Computed values

r2SCAN+rVV10 predicts that the removal of one surface atom as GeH3(g) on Ge(111):H (one H atop each top-layer Ge atom) at an added H coverage of 3.2 per nm² (1.25 nm² cell) (remark: not checked against measurements; a rebuilt layer, which a real surface needn't reach; an upper bound) has a removal energy at the easiest site found, with any ligands taken from the surface of 2.81 eV.